DFT results

Sc6Zn2CO in Fm-3m / HSE (remark: doubtful: the cell and its end members may not have kept one structure) / energy of mixing from Sc3ZnO and Sc3ZnC in the Pm-3m structure: -59.95 meV/atom